Within HSE06 on r²SCAN geometries, arsenic on the gallium site at the undissociated screw dislocation in GaAs (F4̄3m) (Burgers vector 1/2⟨110⟩, line along ⟨110⟩, core structure: glide set, reconstructed with a double period, one defect per 16.0 Å of line) (remark: the same calculation in r2SCAN missed its lab check in Si) is found to have a dislocation binding energy for a Fermi level 0.17 eV above the valence band maximum, positive if attractive of 1.29 eV and a dislocation binding energy for a Fermi level 1.16 eV above the valence band maximum, positive if attractive of 2.03 eV.
Within r²SCAN+rVV10, the band of the Hf-O stretch of OH bonded to Hf (mixed with the motion of the slab's own bonds; Hf-O stretch of O bonded to Hf and Si; 2 modes per cell) at the reacting site after the step O-HfI3* + H2O → O-HfI2(OH)* + HI (earlier: HfI4 binds at O-H and loses I as HI) on (101)-oriented alpha-cristobalite SiO₂ with 4.9 Q3 Si-OH surface sites per nm² (1.6 nm² per periodic cell) (remark: the product may have lower forms; less sure, as it couples to atoms that were held) is found to have an assigned motion's contribution to the vibrational band of 44 %.
Within DFT (r2SCAN), VC (Fm3̄m) (stretched along [111], otherwise unconstrained) (remark: run without spin, though a magnetic state lies lower at the highest stress; past the first instability in r2SCAN) is found to have a lowest phonon frequency at 10% tensile strain (small-supercell wavevectors, translational modes excluded, negative if imaginary) of -1.13 THz, a lowest phonon frequency at 17.5% tensile strain (small-supercell wavevectors, translational modes excluded, negative if imaginary) of -4.88 THz and a lowest phonon frequency at 27.5% tensile strain (small-supercell wavevectors, translational modes excluded, negative if imaginary) of -5.98 THz.
An O atom (neighbours In at 2.06 Å (which has 5 O), In at 2.09 Å (6 O), In at 2.11 Å (5 O)) in non-crystalline In-Ga oxide of metal composition In:Ga = 3:1 (defect-free, melt-quenched sample 6, broadened by 1 eV, energy scale aligned to the experimental peak of ZnO) was studied in LAK with a full core hole on r²SCAN geometries (remark: such values missed their lab check; a learned potential made the glass), where its E_onset (O K-edge, σ = 0.25 Mb) equals 531.49 eV, its absorption-weighted mean photon energy ⟨E⟩ at the O K edge from 528 to 548 eV equals 538.16 eV, its O K-edge XAS peak position (1st of 2 peaks) equals 533.4 eV and its energy position of oxygen K-edge XANES peak 2 of 2 equals 536.9 eV.
Within r²SCAN+rVV10, the reaction Y-O + NH3 → Y-NH2 + H-O of one molecule with one Y-O bond in amorphous Y2Si2O7 (at one 2.3 Å bond picked as typical, with the attacked Y bonded to 7 O, and the leaving O to 4 Y at angles of 98°, 105° and 125° to the bond, at the transition state) (remark: a learned potential made the glass; other bonds change too; the attacked bond doesn't fully break) is found to have an imaginary frequency ωi of the unstable mode in an otherwise rigid glass of 1184 cm^-1, an Y(attacked)–O(leaving) distance of 2.28 Å, a separation between the Y under attack and the incoming molecule's N of 2.38 Å, a distance of the transferred hydrogen atom from the molecule's nitrogen atom of 1.37 Å and a leaving O–transferred H separation of 1.23 Å.
Within r²SCAN+rVV10, a free-standing Hf₀.₅Zr₀.₅O₂ slab (parent phase: polar orthorhombic Pca21, orientation: (101), cation layers: 8) (P ∥ c, alternating Hf/Zr planes, 3 HF(ads)/37 Å² on each face) (remark: not checked against measurements; it may have no barrier to the lower form; sensitive to the arrangement of H; only metastable; the k-mesh can miss a band edge) is found to have an E_vac − E_CBM(bulk) at the positive polar face of 1.49 eV and a depth of the bulk conduction band minimum below the vacuum level of the negative polar face of 3.97 eV.
Within RPBE//rev-vdW-DF2, atomic O adsorbed on Si-terminated tetragonal WSi₂(112) precovered with 9.6 O per nm² (slab cell with a surface area of 1.24 nm²) (remark: the same calculation in rev-vdW-DF2 missed its lab check on clean surfaces; the surface itself rearranges; the layer rearranges into a lower form than its reference; the layer has a lower arrangement that the search missed; the search may have missed a lower arrangement of the layer; may include a further rebuilding of the surface) is found to have an E_form using H₂O gas and H₂ gas as references of -1.01 eV.
Within rev-vdW-DF2, CoCp(CO)2 adsorbed on Co/Si-terminated CoSi(100) precovered with 14.1 Si per nm² (1.56 nm² cell) (remark: this method missed its lab check on clean surfaces; the surface itself rearranges) is found to have an E_ads (negative if bound) of -1.27 eV and a ΔE_ads relative to the clean surface (positive = weaker adsorption) of 0.96 eV.
Within optB88-vdW//rev-vdW-DF2, AlH(dmap) adsorbed on Ni(111) (dmap: 1-dimethylamino-2-propoxide) (remark: the same calculation in rev-vdW-DF2 missed its lab check; some starts fell apart, so it may be short-lived) is found to have a ΔE_form, energy zero set by solid Al and CH₄, H₂O, NH₃ and H₂ gases of 2.04 eV.
Within r²SCAN with HSE06 band edges, Nb on Be's site in wurtzite BeO (P63mc) is found to have a highest stable charge state of 3 e and a lowest stable net charge of -4 e.
the reaction Co(CH₂CHCH₂)(CO)₃(g) + 3 O₂(g) → Co(s) + 3 CO₂(g) + 3 CO(g) + 5/2 H₂(g) was studied in optB88-vdW//rev-vdW-DF2 (remark: this method missed its lab check, putting depositions too far uphill), where its E_elec(products) − E_elec(reactants) equals -9.53 eV, its ΔG_rxn (200 °C, each gas at 1 bar) equals -12.72 eV, its ΔG_rxn (300 °C, each gas at 1 bar) equals -13.28 eV and its ΔG_rxn (400 °C, each gas at 1 bar) equals -13.84 eV.
Ir(Ga) in zinc-blende GaP (net magnetization 0 μB (q = 0), 1 μB (q = -1), metastable geometry for q = -1) was studied in hybrid DFT (HSE06) (remark: the spin is unsure), where its mass-weighted atomic displacement between the relaxed 0 and -1 charge states equals 1.81 amu^½ Å and its ΔR_max between charge states 0 and -1 equals 0.09 Å.
Within PBEsol on HSE06 geometries, a Hᵢ-N(O) pair in theta-Al₂O₃ (charge +1, spin 1/2, on the O site with 3 Al at a mean 1.79 Å, about C1 symmetry, nucleus: N with 3 Al at 1.82 to 1.91 Å, part of the defect and with the most spin) (remark: this charge is never the stable one) is found to have an isotropic part of the nitrogen-14 hyperfine tensor of 18.7 MHz, an axial part b of the ¹⁴N hyperfine interaction (A∥ = a_iso + 2b) of 36.3 MHz, a ¹⁴N nuclear quadrupole coupling constant of 5.06 MHz and an atomic spin population (Voronoi partitioning) of 0.777 electrons.
Within r²SCAN + a Boltzmann size-effect model, CdPt₂Ca₂ (Immm) (monocrystalline with (100) top facet, current flow along [010], zero surface specularity) (remark: not checked against measurements; its bulk resistivity comes from a calculation that missed its lab check) is found to have a resistivity of a 5 nm wide square wire at 295 K of 30.4 micro-ohm cm, a resistivity of a 10 nm wide square wire at 295 K of 20.8 micro-ohm cm and a resistivity of a 20 nm wide square wire at 295 K of 15.7 micro-ohm cm.
Within ωB97M-V/SMD//B3LYP-D4, the aqueous cleavage of the Si-O bond of Si(OH)2-O in the ring Si(OH)2O(SiH2O) (a cluster model of strained SiO2) by two HF (associative mechanism, 3 additional explicit waters, preformed etchant complex at 1 mol/L) (remark: this method missed its lab check) is found to have a contribution of the gas-phase electronic energy to Δ‡G at T = 25 °C of -23.7 kJ/mol, an implicit solvation term in ΔG‡ (25 °C) of 0.4 kJ/mol, a ΔZPE term of the free-energy barrier ΔG‡ at 25 °C of 3.1 kJ/mol, a thermal enthalpy correction to ΔG‡ (excluding ZPE) at 25 °C of -0.2 kJ/mol and an entropy correction (-TΔS) to the Gibbs activation energy at 25 °C of 53.0 kJ/mol.
a-In-Ga-Mg-O (In:Ga:Mg = 1:1:1) containing an H_i defect (independent structural model 3 with 154 atoms) was studied in r²SCAN + transition-state theory (remark: a learned potential made the glass; the activation energy is too high, to judge by measurements on In-Ga-Zn oxides), where its trap-limited defect diffusivity at 100 °C as log10(D in cm²/s), EF at the CBM, trapping in charge state -1 equals -21.9, its trap-limited defect diffusivity at 200 °C as log10(D in cm²/s), EF at the CBM, trapping in charge state -1 equals -17.5, its trap-limited defect diffusivity at 300 °C as log10(D in cm²/s), EF at the CBM, trapping in charge state -1 equals -14.6 and its trap-limited defect diffusivity at 400 °C as log10(D in cm²/s), EF at the CBM, trapping in charge state -1 equals -12.6.
One impact of a neutral 5 eV F atom on fluorinated m-HfO₂(1̄11) slab with F coverage of 18.3 nm⁻² (at the instant of maximum force on the projectile, normal incidence onto a 0 K slab, aimed 0.1 Å from the highest Hf, flight line 0.54 Å from F (1.8 Å above the top) and 0.10 Å from Hf (at the top)) was studied in RPBE on r²SCAN geometries (remark: not checked against measurements; one trajectory, not a mean), where its E_pot − E_pot(slab at rest, projectile at ∞) equals 2.46 eV.
The band of the bend of CH bonded to two C and Ru (mixed with the rock of CH2 bonded to two C; the 4th highest in wavenumber of 5 such; 8 modes per cell) at the reacting site after the step Ru(EtCp)2 → C14H17Ru* + H* (Ru(EtCp)2 dissociates at a C-H bond of an ethyl's CH3) on bare Ir(111) (1.0 nm² cell) was studied in rev-vdW-DF2 (remark: not checked against measurements; the product may have lower forms), where its infrared intensity per cell for polarization perpendicular to the surface equals 7.3 km/mol.
A Zn atom (bonded to 4 O; 3.53 Å from the defect) at interstitial H (charge -1; as H on metal; nearest metals In at 1.9 Å, In at 2.0 Å, In at 2.6 Å, In at 3.2 Å and In at 3.5 Å) in amorphous In-Zn oxide (In:Zn = 1:1) was studied in HSE06 on r²SCAN geometries (remark: such values missed their lab check; a learned potential made the glass; usually not the lowest form at this charge), where its C_Q(⁶⁷Zn) equals 18.3 MHz.
The reaction CH3(g) + H* → CH4(g) (abstraction by a radical) at a surface Si atom on (2×1) phase of H-capped Si(001) (A_cell = 2.36 nm²) was studied in r²SCAN+rVV10 (remark: its k-points omit Γ, so the gap may be too wide), where its E_HOMO − E_vac of the slab before the reaction step equals -5.38 eV, its E_LUMO of the slab vs. vacuum (before the step) equals -3.40 eV and its vacuum-referenced highest occupied level of the reacted slab once any volatile product has desorbed equals -5.13 eV.
Within r²SCAN+rVV10//rev-vdW-DF2, the reaction Ti(CH3CH(CH3)O)2* → Ti(CH3CH(CH3)O)(CH3C(CH3)O)* + H* on Si/Ti-terminated Ti5Si3(0001) (remark: the same calculation in rev-vdW-DF2 missed its lab check; run without spin, with rev-vdW-DF2's change with spin added; the program warned about an electronic state) is found to have an activation energy from the adsorbed reactant of 0.35 eV.
Within r²SCAN+rVV10 on r²SCAN geometries, interstitially incorporated Au in amorphous Al₂O₃ (charge +1, Fermi level at the gap centre, ⟨lowest-energy site⟩ averaged over the simulation cells) (remark: not checked against measurements; a learned potential made the glass) is found to have a solution energy relative to bulk Au of 2.46 eV and an E_sol (ref. free Au atom) of -1.36 eV.
Within HSE06 on r²SCAN geometries, an O atom (bonded to 1 In, 1 Ga and 1 Zn at 1.94 to 2.03 Å) in amorphous In-Ga-Zn oxide (In:Ga:Zn = 3:2:1) (defect-free, quenched sample 3) (remark: such values missed their lab check; a learned potential made the glass) is found to have a ¹⁷O quadrupolar coupling constant C_Q of 3.92 MHz.
Within r²SCAN+rVV10, the band of the antisymmetric deformation of CH3 bonded to C (2 modes per cell) at the reacting site after the step Ge-H* + Hf(NEtMe)4 → Ge-NEtMe* + HfH(NEtMe)3 on Ge(100)-(2×1)-H phase with all dimers doubly occupied as H–Ge–Ge–H (1.3 nm² per periodic cell) (remark: not checked against measurements; the product may have lower forms) is found to have an infrared intensity per cell for polarization perpendicular to the surface of 3.4 km/mol.